First-principles data

Compound; Space group; Functional; ΔE_f [eV/atom]
RuCoGa2; Fm-3m; GGA-PBEsol; -0.3
quaternary Heusler MnRhCoSn; -; r²SCAN; -0.4